Calculated properties

Compound; Space group; Case; Functional; Remark; Result
vacancy-compensated Be-doped Pca2₁ HfO2, Be on 3.12% of cation sites and vacancies on 1.56% of O sites; -; coherent with the (001) plane of the polar phase at -2% biaxial strain, in its own most stable orientation, one SQS supercell (Hf31BeO63); r2SCAN; not checked against measurements; "pseudocubic short-axis length 4.944 Å; intermediate edge length of the pseudocubic cell 5.143 Å; length of the longest pseudocubic cell edge 5.263 Å"
ZrC; Fm-3m, no. 225; vacancy-mediated migration of Ge, on the C sublattice, in a pair with one C vacancy; PBEsol on r²SCAN geometries; the same calculation in r2SCAN missed its lab check; diffusion activation energy at constant vacancy concentration 2.85 eV
monoclinic HfO2; -; vacancy-W pair (v_O–W_Hf), charge +1, spin 1/2, on the O site with 4 Hf at a mean 2.20 Å, about C1 symmetry, nucleus: Hf with 7 O at 2.03 to 2.26 Å, 3.55 Å from the atom with the most spin; PBEsol on HSE06 geometries; "hardly checked against measurements for such a metal; the isotropic part lacks core polarization"; "isotropic hyperfine coupling constant of ¹⁷⁷Hf 9.89 MHz; ¹⁷⁷Hf dipolar HFC A_dip (A∥ = A_iso + 2A_dip) 0.63 MHz"
single Al atom adsorbed at an A-type, square-microfaceted step of Au(111); -; -; transition-state theory on r²SCAN+rVV10; "this method missed its lab check on barriers; the adatom is metastable, as it's lower once it enters or rearranges the surface"; "edge-diffusion jump rate per path along the base of the step at 25 °C 11 s⁻¹; edge-diffusion jump rate per path along the base of the step at 100 °C 2600 s⁻¹; edge-diffusion jump rate per path along the base of the step at 250 °C 1.3e+06 s⁻¹; edge-diffusion jump rate per path along the base of the step at 400 °C 4.3e+07 s⁻¹"
(110) surface of germanium with every outermost atom terminated by a single hydrogen atom; -; etch step (*Ge)(*GeH)2Ge(OCH3) + HF(g) → (*Ge)(*GeH)GeF(OCH3) + *GeH2 (HF breaking the Ge-Ge chain bond), 1.36 nm² surface cell; r²SCAN+rVV10; -; "Ge-F distance at the transition state (a bond that the reaction forms) 2.06 Å; Ge-H distance at the transition state (a bond that the reaction forms) 1.70 Å; scissile F–H bond length in the transition structure 1.31 Å; TS bond distance of the Ge–Ge bond cleaved in the reaction 3.01 Å; TS imaginary frequency (lower bound) 762 1/cm"
gas-phase adduct of CuCl with CH3CH2OH preceding protonolysis to Cu(CH3CH2O) and HCl; -; singlet spin state; r²SCAN-D4//ωB97X-D3(BJ); not checked against measurements; enthalpy at 298 K with respect to the infinitely separated reactants -142.0 kJ mol⁻¹
ZrSiO4 (amorphous); -; reaction Si-O + H2 → Si-H + H-O of one molecule with one Si-O bond, averaged over 3 representative bonds; r²SCAN+rVV10; "this method missed its lab check on reaction energies; a learned potential made the glass; the search is unsure in glasses with a metal; at some sites the attacked bond doesn't fully break"; ΔE_rxn (vs. free molecule + empty glass, negative = favourable) 1.84 eV
orthorhombic Ta3N5; -; Re dopant on a Ta site, 8f position, CN = 6 (N), average neighbour distance 2.09 Å; DD-RSH-CAM; -; "minimum Re–N interatomic distance in charge state -1 2.01 Å; off-centre displacement of the Re atom at charge -1 0.06 Å"
single Mg atom adsorbed at an A-type, square-microfaceted step of Ru(0001); -; -; RPBE; the same calculation in r2SCAN+rVV10 missed its lab check on barriers; "hop barrier on the terrace at the top of the step 0.059 eV; activation energy for adatom hopping along the foot of the step 0.277 eV; barrier for adatom descent by rolling over the step edge, from the upper-edge site 0.229 eV; Ehrlich–Schwöbel barrier via hopping (saddle-point energy at the step minus that on the terrace) 0.393 eV"
adsorbed Mn3 cluster on the basal plane of monolayer 1T-HfS2; -; best structure from the search, no reaction with the substrate; PBEsol; "the same calculation in r2SCAN+rVV10 missed its lab check; a cluster changed between flat and heaped in this method; its magnetic state differs between methods; the flat form isn't level"; "binding energy per atom relative to isolated adatoms (positive = bound) -0.27 eV; detachment energy of one atom to an isolated adatom -0.09 eV; Eb/n relative to isolated gas-phase atoms (positive = bound) 3.14 eV"
gaseous MnH(CO)4; -; name: tetracarbonylhydridomanganese; G0W0@ωB97X-D3(BJ)//ωB97X-D3(BJ); not checked against measurements; "EB of occupied level 7 (numbered from the HOMO, degenerate levels grouped) 16.3 eV; EB of occupied level 8 (numbered from the HOMO, degenerate levels grouped) 16.9 eV; EB of occupied level 9 (numbered from the HOMO, degenerate levels grouped) 19.0 eV; EB of occupied level 10 (numbered from the HOMO, degenerate levels grouped) 19.7 eV; EB of occupied level 11 (numbered from the HOMO, degenerate levels grouped) 35.0 eV"
pristine RuAl(110); -; ordered monolayer of the sulfonic acid C18H38O3S (R-SO3H → RSO3* + ½ H2, R = octadecyl), coverage 3.99 molecules nm⁻², 1 per surface cell; rev-vdW-DF2; "this kind of calculation missed its lab check; r2SCAN+rVV10's magnetism here may be an artefact; such tilts were far too large"; tail tilt angle θ from the surface normal 46 deg
3C-SiC; F-43m; Cr on Si's site, net spin 1 μB at charge +1 and 2 μB at charge 0; HISS; -; "generalized coordinate change ΔQ, charge states +1/0 0.60 amu^½ Å; max. atomic displacement, +1/0 0.06 Å"
a single Sb adatom on Hf(0001); -; -; PBEsol; not checked against measurements; adatom adsorption energy, E_ads = E(slab+atom) − E(slab) − E(atom) -4.630 eV
transfer of one hydrogen atom from CH3CH2OH* to the surface, leaving CH2CH2OH*, on Ir(111) initially covered with 1.9 Cp rings/nm²; -; surface cell area 1.61 nm²; harmonic transition-state theory on optB88-vdW//rev-vdW-DF2; "the same calculation in rev-vdW-DF2 missed its lab check on clean surfaces' barriers; the layer has a lower arrangement that the search missed"; "log10 of the forward rate coefficient in s⁻¹ at 200 °C 3.0; log10 of the forward rate coefficient in s⁻¹ at 300 °C 4.5; log10 of the forward rate coefficient in s⁻¹ at 400 °C 5.6; lg(k_rev/s⁻¹) at 300 °C, site-normalised, unit coverages 4.4"
amorphous Ga-Zn oxide (Ga:Zn = 1:2); -; "Zn atom (with a share of the trapped electrons; neighbours O at 1.94 and 1.97 Å; nearest metal Zn at 2.37 Å; 2.89 Å from the defect) at interstitial H (charge -1; as a hydroxyl; nearest metals Ga at 2.4 Å, Zn at 2.4 Å, Zn at 2.5 Å, Zn at 2.6 Å and Zn at 2.7 Å)"; r2SCAN; "a learned potential made the glass; metals trap two of the electrons, and in HSE06 such forms are almost never as stable as charge +1"; change in atomic-sphere s occupancy Δns (same atom, with the defect minus without) 0.21
amorphous In-Ga-Zn oxide (In:Ga:Zn = 4:2:3); -; O atom (neighbours Ga at 1.83 Å (which has 4 O), Zn at 1.96 Å (4 O), In at 2.10 Å (5 O)), defect-free, quenched sample 6, 1 eV broadening, energy scale calibrated to ZnO's measured peak; r²SCAN with a full core hole; "not checked against measurements; a learned potential made the glass"; "maximum cross-section σ_max of the 1st of 4 O K-edge absorption peaks 1.19 Mb; O K-edge XAS intensity at the top of peak 2 of 4 (as a cross section) 0.74 Mb; oxygen K-edge X-ray absorption cross section at peak 3 of 4 0.46 Mb; peak absorption cross section σ_peak at the oxygen K edge (4th peak out of 4) 0.40 Mb"
amorphous mixed oxide of indium, gallium and zinc in the atomic proportions 2:3:1; -; "O atom (bonded to 2 Ga and 1 Zn; 1.99 Å from the defect) at interstitial H (charge -1; as a hydroxyl; nearest metals Zn at 2.3 Å, Zn at 2.4 Å, Ga at 2.5 Å, Ga at 2.6 Å and Zn at 2.7 Å)"; r2SCAN; "such values missed their lab check; a learned potential made the glass; metals trap two of the electrons, and in HSE06 such forms are almost never as stable as charge +1"; "¹⁷O QCC (C_Q) 5.66 MHz; EFG asymmetry parameter η 0.28"
amorphous Ga-Zn oxide (Ga:Zn = 1:5); -; "O atom (bonded to 1 Ga and 3 Zn; 3.92 Å from the defect) at interstitial H (charge -1; as a hydroxyl; nearest metals Zn at 2.5 Å, Zn at 2.6 Å, Zn at 2.7 Å, Zn at 2.8 Å and Zn at 2.9 Å)"; r2SCAN; "such values missed their lab check; a learned potential made the glass; metals trap two of the electrons, and in HSE06 such forms are almost never as stable as charge +1; includes a lasting rearrangement of the glass"; "¹⁷O QCC (C_Q) 3.37 MHz; EFG asymmetry parameter η 0.87"
amorphous In-Zn-O with In:Zn = 2:1; -; "O atom (bonded to 2 In and 1 Zn; to 3 In and 1 Zn without the defect; 1.77 Å from the defect) at interstitial H (charge +1; as a hydroxyl; nearest metals Zn at 2.4 Å, In at 2.6 Å, In at 2.7 Å, In at 2.7 Å and Zn at 3.0 Å)"; LAK on r²SCAN geometries; "such values missed their lab check; a learned potential made the glass; includes a lasting rearrangement of the glass"; ¹⁷O QCC (C_Q) 3.71 MHz
adsorbed niobium cluster of 5 atoms on graphene; -; before reaction with the surface; PBEsol; the same calculation in r2SCAN+rVV10 missed its lab check; E(heaped or upright) − E(flat-lying) -1.57 eV
the reaction HCOOH* → HCO* + OH* on Mo(110) precovered with 2.3 (EtCp) per nm²; -; 1.75 nm² cell; harmonic transition-state theory on rev-vdW-DF2; "this method missed its lab check on clean surfaces' barriers; any barrier to entering the layer is left out"; log10 of the reactive sticking coefficient at 300 °C, neglecting site blocking by the layer 0.0
O_i at the SiO2/Al0.25Ga0.75N interface for both polarities of Al0.25Ga0.75N; -; 2.4 Å into the Al0.25Ga0.75N from interface 2, the N face, (000-1), of Al0.25Ga0.75N against SiO2, bonded to 2 Al + 2 Ga at charge +2, bonded to 2 Al + 1 Ga at charge -2; HSE06; one site in one model; "net spin polarization N↑ − N↓ in charge state 0 0.00 μB; d_min of the O atom (bond to N, q = 0) 1.452 Å; intrinsic atomic orbital (IAO) partial charge of O in charge state 0 -0.54 e"
MnCl2 surface with (10-14) orientation; -; reaction Mn* + 2 Cl* + 2 CH3COOH(g) → Mn vacancy + Mn(CH3COO)2(g) + 2 HCl(g) at a top Mn atom (originally bonded to 5 Cl), 1.58 nm² surface cell; RPBE//r²SCAN+rVV10; r2SCAN+rVV10 missed its lab check on which materials etch; ΔE_overall per atom removed 1.66 eV